DFT results

monoclinic HfO2 [P21/c], F on O's site next to Y on Hf's site, charge -1, spin 1/2, on the O site with 3 Hf at a mean 2.08 Å, about C1 symmetry, nucleus: Hf with 6 O at 2.07 to 2.27 Å and 1 F at 2.16 Å, with the most spin
functional: DFT-HSE06
remark: hardly checked against measurements for such a metal; the orbital term is left out, and may be large; the isotropic part lacks core polarization
isotropic ¹⁷⁷Hf hyperfine coupling a: -10.6 MHz
axial ¹⁷⁷Hf hyperfine coupling b (A∥ = a + 2b): 7.40 MHz